formula  method  remark  result
Nb3In in contact with SiGe(100)  DFT (r2SCAN)  -  specific interface energy γ_i 0.32 J/m²
interface of In0.8125Ga0.1875As0.375Sb0.625 with Al0.3125Ga0.6875As0.1875Sb0.8125 on a (001) InAs substrate  HSE06 + SOC  a layer has next to no gap  conduction-band edge of Al0.3125Ga0.6875As0.1875Sb0.8125 above that of In0.8125Ga0.1875As0.375Sb0.625 0.651 eV; valence-band edge of In0.8125Ga0.1875As0.375Sb0.625 above that of Al0.3125Ga0.6875As0.1875Sb0.8125 0.168 eV; calculated band gap of In0.8125Ga0.1875As0.375Sb0.625 0.033 eV; calculated band gap of Al0.3125Ga0.6875As0.1875Sb0.8125 0.852 eV
AlAs0.1875P0.8125/Al0.3125Ga0.6875P on GaP(001)  HSE06 + SOC  -  conduction-band edge of Al0.3125Ga0.6875P above that of AlAs0.1875P0.8125 0.428 eV; valence-band edge of AlAs0.1875P0.8125 above that of Al0.3125Ga0.6875P -0.240 eV; calculated band gap of AlAs0.1875P0.8125 2.029 eV; calculated band gap of Al0.3125Ga0.6875P 2.218 eV
Ag(001)/Li2O(111) interface  r2SCAN+rVV10  -  interlayer distance at the interface 2.31 Å